DFT results

Crystal	Space group	System	Method	Remark	Result
TaAlB	C2/c	C-for-B substitution (C_B), 1 out of 10	r2SCAN+SOC	-	density of states within about 0.4 eV of the Fermi energy 0.306 states/eV per atom
Co2HfSi2	I4/mmm	Al-for-Si substitution (Al_Si), 1 out of 10	DFT (LDA)	-	density of states within about 0.4 eV of the Fermi energy 0.578 states/eV per atom
HfTa3N6	P21/m	-	r2SCAN+SOC	-	density of states within about 0.4 eV of the Fermi energy 0.218 states/eV per atom
Ca5In	P4/mmm	neutral Ca vacancy (V_Ca) (site 2 of 3), 24 atoms/cell	HISS	-	density of states within about 0.4 eV of the Fermi energy 0.691 states/eV per atom
YRh2Sn	P63/mmc	neutral Y vacancy, 32-atom cell	r2SCAN+SOC	-	density of states within about 0.4 eV of the Fermi energy 0.693 states/eV per atom
HfFeAuSi2	I-4m2	-	DFT-r2SCAN	-	density of states within about 0.4 eV of the Fermi energy 0.505 states/eV per atom
hexagonal GaTe	-	P-for-Ga substitution (P_Ga), with 6.25% phosphorus	rVV10	-	density of states within about 0.4 eV of the Fermi energy 0.046 states/eV per atom
CoNi5Al9	R3	-	DFT-PBEsol	-	density of states within about 0.4 eV of the Fermi energy 0.347 states/eV per atom; ΔE_mix vs. P-3m1 Co2Al3 and P-3m1 Ni2Al3 -5.640 meV per atom
WP2	Cmc21	Cu substituting for W, 1 in 12	DFT-PBEsol	-	density of states within about 0.4 eV of the Fermi energy 0.210 states/eV per atom
Sc2AgGa	Fm-3m	neutral Sc vacancy (V_Sc), 32 atoms/cell	TM	-	density of states within about 0.4 eV of the Fermi energy 0.773 states/eV per atom
TiMo3S6Te2	P1	neutral Mo vacancy (V_Mo) (site 3 of 3), 24 atoms/cell	DFT-r2SCAN	doubtful: the cell, or its vacuum, may be too small for this result	density of states within about 0.4 eV of the Fermi energy 0.519 states/eV per atom
L12 TiRh3	-	-	DFT-r2SCAN	-	density of states within about 0.4 eV of the Fermi energy 0.841 states/eV per atom
CaAgZnSi2	I-4m2	neutral Ag vacancy (V_Ag), 25 atoms/cell	DFT-PBEsol	-	density of states within about 0.4 eV of the Fermi energy 0.237 states/eV per atom
TiNbZnSn	Pmmm	neutral Sn-on-Zn antisite, 32-atom cell	r2SCAN+SOC	-	density of states within about 0.4 eV of the Fermi energy 0.470 states/eV per atom
La5Si2Sb	Fmmm	neutral Sb vacancy (V_Sb), 32 atoms/cell	r2SCAN+SOC	doubtful: the cells may differ in a second way, such as a distortion that only some of them made, so their differences needn't come from the stated change	density of states within about 0.4 eV of the Fermi energy 1.131 states/eV per atom
InAl5N3P3	P3m1	neutral native N interstitial (N_i), 48 atoms/cell	DFT-PBEsol	-	density of states within about 0.4 eV of the Fermi energy 0.140 states/eV per atom